Calculations on FeGa2P3O12 (#5) with PBE+U yield a heat of formation of -2.50 eV per atom.
With r2SCAN+D3(BJ), we obtain for LiAgIn2Te4 (I-4) a heat of formation of -0.55 eV per atom.
Calculations on InMnH3 (#160) with DFT-PBE (remark: doubtful: it includes the strain energy of another functional's geometry) yield a heat of formation of 0.31 eV per atom.
With PBE+D3(BJ), we obtain for Hf3Se5Te (#156) a heat of formation of -1.25 eV per atom.
With DFT-PBEsol, we obtain for MgHgZn2S4 (#156) (remark: doubtful: it includes the strain energy of another functional's geometry) a heat of formation of -0.79 eV per atom.
With r2SCAN+D3(BJ), we obtain for AgSe3 (#123) (remark: doubtful: it includes the strain energy of another functional's geometry) a heat of formation of 0.17 eV per atom.
With PET-OMAD-S+D3(BJ) (machine-learned potential), we obtain for Zn2SSe (#156) a heat of formation of -0.72 eV per atom.
With DFT (LDA), we obtain for LuScO3 (P3m1) a heat of formation of -3.98 eV per atom.